{"compound": "orthorhombic In₄BiP₃", "space_group": "Imma", "method": "BLYP", "remark": "doubtful: it includes the strain energy of another functional's geometry", "ΔE_mix vs. P42/mnm InBi and P42/mnm InP [meV/atom]": 55.41}